{"formula": "tetragonal FeV₂O₄", "xc": "r2SCAN", "largest atomic magnetic moment [Bohr magnetons]": 3.31, "volume magnetization μ_0M [T]": 1.26, "observed": "FeV2O4 (spinel, Fd-3m): saturation moment per atom = 0.151 μB"}
{"formula": "VWO₄", "sg": "I4₁md", "xc": "r2SCAN+rVV10", "largest atomic magnetic moment [Bohr magnetons]": 1.67, "volume magnetization μ_0M [T]": 0.54, "absolute spin polarisation at the Fermi level [%]": 100, "energy by which FM order is favored over the best competing order [meV per magnetic atom]": 13}